compound, space group, method, result
ordered RbI0.2Cl0.8, "C2/m, monoclinic", r2SCAN+rVV10, electron density of states mass 0.41 m_e; effective density of conduction states at 300 K 6.6e+18 per cm³; distance to the next conduction band 1.44 eV; hole mass 2.3 m_e; hole density of states mass 5.6 m_e; effective density of valence states at 300 K 3.3e+20 per cm³
Fe2Si3, "P-4c2, tetragonal", r2SCAN meta-GGA, electron density of states mass 1.5 m_e; effective density of conduction states at 300 K 4.5e+19 per cm³; distance to the next conduction band of its spin 0.06 eV; distance to the conduction bottom of the other spin 0.11 eV; hole mass 0.49 m_e; hole density of states mass 0.36 m_e
RbNaNiAs2, Cmcm, r2SCAN meta-GGA, electron density of states mass 1.4 m_e; effective density of conduction states at 300 K 4.1e+19 per cm³; distance to the next conduction band 0.10 eV; hole mass 1.2 m_e; hole density of states mass 2.8 m_e; effective density of valence states at 300 K 1.2e+20 per cm³
Fe5Nb(PO4)6, "P1, triclinic", r2SCAN+U, electron density of states mass 6.7 m_e; effective density of conduction states at 300 K 4.3e+20 per cm³; distance to the next conduction band of its spin 0.00 eV; distance to the conduction bottom of the other spin 0.19 eV; hole density of states mass 15 m_e; effective density of valence states at 300 K 1.5e+21 per cm³
Na3Ag2Br5, "I4/mmm, tetragonal", r2SCAN+rVV10, electron density of states mass 0.30 m_e; effective density of conduction states at 300 K 4.1e+18 per cm³; distance to the next conduction band 1.12 eV; hole mass 0.67 m_e; hole density of states mass 3.0 m_e; effective density of valence states at 300 K 1.3e+20 per cm³
LiTbS2, "R-3m, rhombohedral", r2SCAN meta-GGA, electron density of states mass 1.2 m_e; effective density of conduction states at 300 K 3.2e+19 per cm³; distance to the next conduction band 3.12 eV; hole mass 0.96 m_e; hole density of states mass 2.7 m_e; effective density of valence states at 300 K 1.1e+20 per cm³
Rb2PuF6, "P-3m1, trigonal", r2SCAN meta-GGA, electron density of states mass 23 m_e; effective density of conduction states at 300 K 2.7e+21 per cm³; distance to the next conduction band of its spin 0.18 eV; distance to the conduction bottom of the other spin 0.95 eV; hole density of states mass 26 m_e; effective density of valence states at 300 K 3.2e+21 per cm³
YInSe3, "P21/m, monoclinic", r2SCAN+rVV10, electron density of states mass 0.90 m_e; effective density of conduction states at 300 K 2.2e+19 per cm³; distance to the next conduction band 0.14 eV; hole mass 0.56 m_e; hole density of states mass 2.9 m_e; effective density of valence states at 300 K 1.2e+20 per cm³